DFT results

PbZr₃O₄F₆ in Fm3̄m; DFT (r2SCAN); energy offset between the first and second valence bands: 1.72 eV
AlGeP in P3m1; DFT (r2SCAN); energy offset between the first and second valence bands: 0.00 eV
CsAgH₂ in I4̄2d; DFT (r2SCAN); energy offset between the first and second valence bands: 0.00 eV
NH4CdCl3-type strontium hafnium selenide; r2SCAN+rVV10; energy offset between the first and second valence bands: 0.00 eV
Li₂TlNbS₄ in I4̄2m; DFT (r2SCAN); energy offset between the first and second valence bands: 0.69 eV
CuScTe₂ in P3m1; r2SCAN+rVV10; energy offset between the first and second valence bands: 0.00 eV
SrCa₆O(PO₄)₄ in R3̄m; DFT (r2SCAN); energy offset between the first and second valence bands: 0.00 eV
beta-barium hydroxide; DFT (r2SCAN); energy offset between the first and second valence bands: 0.00 eV
W₂MoTe₆ in P3m1; r2SCAN+rVV10; energy offset between the first and second valence bands: 0.10 eV
C7H8O4 in P21/c; r2SCAN+rVV10; energy offset between the first and second valence bands: 0.00 eV
yttrium indium oxide in R3̄c; DFT (r2SCAN); energy offset between the first and second valence bands: 0.00 eV
Cs₂LiLa(BO₃)₂ in Pbcm; DFT (r2SCAN); energy offset between the first and second valence bands: 0.00 eV
C10H15N5O4 in P21; r2SCAN+rVV10; energy offset between the first and second valence bands: 0.05 eV
PrAcS₃ in Pnma; r2SCAN+rVV10; energy offset between the first and second valence bands: 0.00 eV
Sr3AsP in C2/c; r2SCAN+rVV10; energy offset between the first and second valence bands: 0.10 eV
C12H8F3N3O in P-1; r2SCAN+rVV10; energy offset between the first and second valence bands: 0.12 eV